DFT results

When tantalum(IV) oxide (TaO2) (Pa-3) is calculated with r2SCAN, the bulk modulus B0 is 291 GPa.